When Hg2Cd2O3S (space group P4/mmm, tetragonal) is calculated with DFT-PBE, the volume per atom is 15.8 Å3/atom. When B1 lanthanum monophosphide (ε_biax = +1.5% in the (001) plane) is calculated with DFT-PBEsol, the min. optical phonon freq. at Γ (imag. as negative) is 143.7 cm-1. When a nanosheet of iron monosulfide (FeS) is calculated with DFT (r2SCAN), the calculated electronic band gap is 0.00 eV. We ran PBE+D3(BJ) on WMoS2Se2 (space group Pm, monoclinic) (uniaxial [100] strain of +4.5%, laterally clamped) and found that its mean NN distance is 2.455 Å, its smallest first-neighbour distance of tungsten is 2.417 Å and its maximum first-shell W–neighbour separation r_max is 2.560 Å. We ran DFT (r2SCAN) on BaPbTi2O6 (space group P4/mmm, tetragonal) and found that its density is 7.123 g/cm3, its mean NN distance is 2.141 Å, its lattice constant a is 3.971 Å, its c is 7.929 Å and its mean distance between the lead site and the 12 closest atoms is 2.792 Å. When a nanosheet of zirconium(IV) selenide (ZrSe2) is calculated with DFT (LDA) (remark: without LO-TO splitting), the top zone-centre optical mode is 259 cm-1. When RbSrLaTeO6 (space group F-43m) (at 6 GPa) is calculated with DFT-PBE (remark: doubtful), the direction-averaged hole mass mh (harmonic mean) is 1.918 m₀. When scheelite-type calcium selenate (lattice parameters set to CaMoO4 values) is calculated with HSE06@PBE, the calculated lowest direct bandgap is 5.539 eV.